{"formula": "IrV3O9", "sg": "C2/c", "case": "W on V's site, site 8f at 0.12 0.1 0.18", "xc": "HSE06 hybrid DFT", "remark": "further charges may be stable", "(+1/0) donor level above the valence band [eV]": 0.87, "(+1/0) donor level below the conduction band [eV]": 0.80}
{"formula": "Ag2Al2SeS3", "sg": "C2, #5", "case": "point defect Sr(Ag), at the chemical potential limit most favorable to the defect", "xc": "r2SCAN with HSE06 band edges", "ΔHf (EF = E_VBM + Eg/2) [eV]": 1.48}
{"formula": "MgGeAs2", "sg": "I-42d", "case": "Sb on Ge's site, in the growth that favours it most", "xc": "r2SCAN with HSE06 band edges", "ΔHf (EF = E_VBM + Eg/2) [eV]": 0.77}
{"formula": "ZrS2", "sg": "R-3m, #166", "case": "point defect Va(Zr), at the chemical potential limit most favorable to the defect", "xc": "r2SCAN+rVV10 with HSE06 band edges", "remark": "further charges may be stable", "ΔHf (EF = E_VBM + Eg/2) [eV]": 3.36}
{"formula": "CuGa0.125B0.875S2", "sg": "I-42d, #122", "case": "random alloy", "xc": "r2SCAN meta-GGA", "mean nearest-neighbour Ga–S distance [Å]": 2.24, "mean nearest-neighbour B–S distance [Å]": 1.96}
{"formula": "orthorhombic Mo2C", "case": "dilute point defect Ti(Mo)", "xc": "r2SCAN meta-GGA", "solution energy at the solubility limit [eV]": 0.26, "volume change of the host lattice [Å³ per solute atom]": 0.0}
{"formula": "C4H5AgN2", "sg": "P2_1/c, #14", "case": "point defect O(N), 4e site (0.34, 0.75, 0.36)", "xc": "HSE06 hybrid DFT", "remark": "further charges may be stable", "(+1/-1) transition level above the valence band [eV]": 2.60, "(+1/-1) transition level below the conduction band [eV]": 1.98}
{"formula": "CrOBr(001) surface", "sg": "Pmmn, #59", "case": "terminated by Br over Cr", "xc": "r2SCAN+U+rVV10", "work of cleavage [meV/Å²]": 17.2, "azimuthally averaged tensile surface stress [N/m]": 0.0}
{"formula": "corundum (Al2O3)", "case": "nearest-neighbor Ge(Al)–Zn(Al) pair", "xc": "r2SCAN meta-GGA", "E_bind ((Ge(Al)–Zn(Al))⁺² from Ge(Al)⁺¹ + Zn(Al)⁺¹, energy released on pairing) [eV]": -0.35, "E_bind ((Ge(Al)–Zn(Al))⁺¹ from Ge(Al)⁺¹ + Zn(Al)⁰, energy released on pairing) [eV]": 0.11, "E_bind ((Ge(Al)–Zn(Al))⁰ from Ge(Al)⁺¹ + Zn(Al)⁻¹, energy released on pairing) [eV]": 0.69, "E_bind ((Ge(Al)–Zn(Al))⁻² from Ge(Al)⁻¹ + Zn(Al)⁻¹, energy released on pairing) [eV]": -0.37}
{"formula": "Hf2Ga", "sg": "I4/mcm, #140", "case": "dilute Zr solute", "xc": "r2SCAN meta-GGA", "remark": "it replaces Hf", "solution energy at the solubility limit [eV]": 0.03, "volume change of the host lattice [Å³ per solute atom]": 1.2}
{"formula": "K2SrTa2O7", "sg": "I4/mmm", "case": "(001) surface, ending in K over O", "xc": "r2SCAN meta-GGA", "azimuthally averaged tensile surface stress [N/m]": 0.4}
{"formula": "Ca2Rh3O8(110) surface", "sg": "C2/m, #12", "case": "terminated by O over O and Ca, from the bulk band edges", "xc": "HSE06 hybrid DFT", "ionization energy [eV]": 6.1}